anatase titanium dioxide (No. 141), N_O, overall spin moment 0 μB when the defect charge is +1, 1 μB when it is 0, metastable arrangement when it is +1 by HISS (remark: one charge is never the lowest (negative U); a lower electronic state was found; such values missed their lab check) → vertical emission energy if radiative (electron capture at charge +1) 2.28 eV
aluminum nitride, Re_Al, overall spin moment 1 μB when the defect charge is -1, 0 μB when it is -2, metastable arrangement when it is -1 by HSE06 (remark: such energies were too low in their lab check) → vertical emission energy if radiative (electron capture at charge -1) 0.19 eV, vertical photoionization energy (electron release from charge -2) 1.89 eV, vertical emission energy if radiative (hole capture at charge -2) 3.70 eV, vertical photoionization energy (hole release from charge -1) 5.40 eV
monoclinic HfO2 (P21/c), S on O's site next to a vacancy of O, on the O site with 3 Hf neighbours at a mean 2.08 Å and the O site with 3 Hf neighbours at a mean 2.08 Å, net spin 1 μB at charge +3 and 0 μB at charge +2, in a metastable form at charge +2 by DD-r2SCAN (remark: it has rearranged away from the named sites; one charge is never the lowest (negative U); such values missed their lab check) → vertical emission energy if radiative (electron capture at charge +3) 3.73 eV, vertical photoionization energy (electron release from charge +2) 6.11 eV
β-silicon nitride (No. 176), Hf_Si–Vac_N, N site with Si coordination number 3 and average bond distance 1.74 Å, supercell moment 0 μB for charge -1, 1 μB for charge -2, metastable atomic arrangement for charge -1 by HISS (remark: such values missed their lab check) → vertical emission energy if radiative (electron capture at charge -1) 0.76 eV, vertical photoionization energy (electron release from charge -2) 2.12 eV, vertical emission energy if radiative (hole capture at charge -2) 4.51 eV, vertical photoionization energy (hole release from charge -1) 5.86 eV
HZO (No. 7), C_O–Hᵢ, O position, neighbour shell 1 Hf + 2 Zr averaging 2.11 Å, spin moment 0 μB at q = +3, 1 μB at q = +2, metastable at q = +2 by HISS (remark: it has rearranged away from the named sites; one charge is never the lowest (negative U); the host also self-traps holes; such values missed their lab check) → vertical emission energy if radiative (hole capture at charge +2) 0.75 eV, vertical photoionization energy (hole release from charge +3) 6.14 eV
gallium nitride, Be_Ga–Vac_Ga, total spin moment of 2 μB in the -2 charge state and 1 μB in the -3 charge state by HSE06 (remark: the pair isn't bound at some charges; such energies were too low in their lab check) → vertical emission energy if radiative (electron capture at charge -2) 0.42 eV, vertical photoionization energy (electron release from charge -3) 1.60 eV, vertical emission energy if radiative (hole capture at charge -3) 1.61 eV, vertical photoionization energy (hole release from charge -2) 2.79 eV
cubic yttrium oxide, Ge_Y, Y sublattice position coordinated by 6 O atoms, mean separation 2.28 Å, total spin magnetization 1 μB (charge state 0), 0 μB (charge state -1) by r2SCAN (remark: one charge is never the lowest (negative U); such energies were too low in their lab check) → vertical emission energy if radiative (electron capture at charge 0) 0.82 eV, vertical photoionization energy (electron release from charge -1) 3.56 eV
silicon, In_Si–Se_Si, total spin moment of 0 μB in the +1 charge state and 1 μB in the 0 charge state by HSE06 (remark: such energies were too low in their lab check) → vertical emission energy if radiative (electron capture at charge +1) 0.15 eV, vertical photoionization energy (electron release from charge 0) 0.24 eV, vertical emission energy if radiative (hole capture at charge 0) 0.89 eV, vertical photoionization energy (hole release from charge +1) 0.99 eV
A-lanthanum oxide, C_O, overall spin moment 1 μB when the defect charge is +5, 0 μB when it is +4, metastable arrangement when it is +4 by HISS (remark: one charge is never the lowest (negative U); an unsure charge correction; such values missed their lab check) → vertical emission energy if radiative (electron capture at charge +5) 1.29 eV, vertical photoionization energy (electron release from charge +4) 4.64 eV
β-gallium oxide, N_O–Vac_O, 4-fold Ga-coordinated O site (mean distance 2.01 Å) and 3-fold Ga-coordinated O site (mean distance 1.87 Å), total magnetic moment 1 μB for q = 0 and 0 μB for q = -1, metastable configuration for q = 0 by HISS (remark: one charge is never the lowest (negative U); the host also self-traps holes; such values missed their lab check) → vertical emission energy if radiative (hole capture at charge -1) 1.59 eV, vertical photoionization energy (hole release from charge 0) 4.55 eV
wurtzite ZnO (P63mc), Sb on Zn's site, net spin 1 μB at charge +2 and 0 μB at charge +1 by DD-r2SCAN (remark: one charge is never the lowest (negative U); such values missed their lab check) → vertical emission energy if radiative (electron capture at charge +2) 0.69 eV, vertical photoionization energy (electron release from charge +1) 2.43 eV, vertical emission energy if radiative (hole capture at charge +1) 0.92 eV, vertical photoionization energy (hole release from charge +2) 2.66 eV
α-alumina, Ge_Al, total spin moment of 1 μB in the 0 charge state and 0 μB in the -1 charge state by r2SCAN (remark: one charge is never the lowest (negative U); such energies were too low in their lab check) → vertical emission energy if radiative (electron capture at charge 0) 0.92 eV, vertical photoionization energy (electron release from charge -1) 4.22 eV, vertical emission energy if radiative (hole capture at charge -1) 2.93 eV, vertical photoionization energy (hole release from charge 0) 6.23 eV